Calculations on the Sb(0001)/K2PtS2(001) interface with r2SCAN+rVV10 with HSE06 band edges (remark: this method failed a lab check: a barrier's change between two metals on one substrate) yield a barrier height Φ_Bn of 1.83 eV and a barrier height Φ_Bp of 0.578 eV.

Calculations on C2/c Cu6Sn5(001) on P4/ncc Sr3SiO5(100) with r2SCAN+rVV10 with HSE06 band edges (remark: this method failed a lab check: a barrier's change between two metals on one substrate) yield a barrier height Φ_Bn of 3.15 eV and a barrier height Φ_Bp of 2.47 eV.

Calculations on Fm-3m Ir(111) on R-3m AgScO2(0001), fit 3 with r2SCAN+rVV10 with HSE06 band edges (remark: this method failed a lab check: a barrier's change between two metals on one substrate) yield a barrier height Φ_Bn of 2.91 eV and a barrier height Φ_Bp of 0.607 eV.

Calculations on P42/mnm TaO2(100) on Pnma InSbS3(001) with r2SCAN+rVV10 with HSE06 band edges (remark: this method failed a lab check: a barrier's change between two metals on one substrate) yield a barrier height Φ_Bn of 0.349 eV and a barrier height Φ_Bp of 1.80 eV.

In experiments on RuO2 on GaAs, the Schottky barrier for electrons is 0.7 eV (n-type). Calculations on RuO2 on GaAs(001) with r2SCAN with HSE06 band edges (remark: this method failed a lab check: a barrier's change between two contacts on one III–V crystal; this method failed a lab check: a barrier's change between two nitrides or other such compounds on Si or Ge) yield a barrier height Φ_Bn of 1.29 eV and a barrier height Φ_Bp of -0.0618 eV.

Calculations on the YSe(100)/Rb2PtC2(10-10) interface with r2SCAN+rVV10 with HSE06 band edges (remark: this method failed a lab check: a barrier's change between two metals on one substrate) yield a barrier height Φ_Bn of 1.20 eV and a barrier height Φ_Bp of 0.283 eV.

With r2SCAN+rVV10 with HSE06 band edges, we obtain for P6/mmm NdGa2(0001) on C2/c SrSiO3(10-1) (remark: this method failed a lab check: a barrier's change between two metals on one substrate; 4f levels left out) a barrier height Φ_Bn of 1.01 eV and a barrier height Φ_Bp of 5.45 eV.

Calculations on Sb(0001) deposited on quartz-structured GeO2(0001) with r2SCAN+rVV10 with HSE06 band edges yield a barrier height Φ_Bn of 0.299 eV.